First-principles data

compound, symmetry, method, Hill-averaged shear modulus G_H [GPa], E_VRH [GPa]
Cd1 Hg1 Mg2 Se4, #25, PBE, 15.14, 40.76